Simulation summary

We ran PW91 on rhombohedral Ti3HfLa4O14 [No. 166] and found that its mixing energy relative to La2Ti2O7 and La2Hf2O7 in the Fd-3m structure is 2.474 meV atom⁻¹.